Calculated properties

## SiGe3C6 [Cm]
vdW-DF-cx results
remark: doubtful: it includes the strain energy of another functional's geometry
formation energy: 0.83 eV per atom

## AgSc3As2Se2 [P-4m2]
SevenNet-l3i5 (machine-learned potential) results
formation energy: -0.88 eV per atom

## trigonal HfTiSn2C4 [P3m1]
optPBE-vdW results
formation energy: 0.24 eV per atom

## orthorhombic CaLaIrGa [Amm2]
MS1 results
formation energy: -0.55 eV per atom

## BaAuGa2Al [I-4m2]
r2SCAN meta-GGA results
formation energy: -0.52 eV per atom

## tetragonal Ti2Nb2CN3 [P4mm]
r2SCAN+rVV10 results
formation energy: -1.46 eV per atom

## rhombohedral SnGeBi2Te5 [R3m]
rev-vdW-DF2 results
remark: doubtful: it includes the strain energy of another functional's geometry
formation energy: -0.20 eV per atom

## trigonal Mg2ZnTe3 [P-3m1]
AM05 results
formation energy: -0.56 eV per atom

## orthorhombic LaYGaSn [Amm2]
SCAN results
formation energy: -0.83 eV per atom

## RbLi2F3 [Immm]
RPA@r2SCAN results
formation energy: -3.05 eV per atom

## rhombohedral SrMg2P2O8 [R-3]
MACE-MPA-0 (machine-learned potential) results
formation energy: -2.86 eV per atom

## hexagonal Hf2N2Se [P6_3/mmc]
r2SCAN+rVV10 results
remark: doubtful: it includes the strain energy of another functional's geometry
formation energy: -2.02 eV per atom

## trigonal Ta5TiC3 [P3m1]
AM05 results
remark: doubtful: it includes the strain energy of another functional's geometry
formation energy: -0.65 eV per atom

## rhombohedral SrCd3C4N8 [R-3m]
PET-OMAD-S (machine-learned potential) results
formation energy: -0.19 eV per atom

## tetragonal Ga4AsP2Sb [I-4]
PBEsol+D3(BJ) results
formation energy: -0.24 eV per atom

## Ba2MgSeO6 [Fm-3m]
r2SCAN meta-GGA results
remark: doubtful: two programs disagree under PBEsol
formation energy: -2.29 eV per atom

## Pb2ScNbO6 [P4/mmm]
r2SCAN meta-GGA results
formation energy: -2.48 eV per atom

## tetragonal Cs2MgH4 [I4/mmm]
HSE06 hybrid DFT results
remark: doubtful: it includes the strain energy of another functional's geometry
formation energy: -0.26 eV per atom

## orthorhombic ordered Sn0.3Si0.7 [Imm2]
HSE06 hybrid DFT results
formation energy: 0.14 eV per atom

## Ba2InBiO6 [Fm-3m]
r2SCAN meta-GGA results
formation energy: -2.17 eV per atom

## NbV2S3 [R32]
r2SCAN meta-GGA results
formation energy: -1.01 eV per atom

## cubic TiPtSi [F-43m]
DFT-LDA results
formation energy: -0.98 eV per atom

## Ta7Pt [I4/mmm]
MACE-MPA-0 (machine-learned potential) results
formation energy: -0.17 eV per atom

## Mo3S2Te4 [P3m1]
vdW-DF3-opt2 results
formation energy: -0.30 eV per atom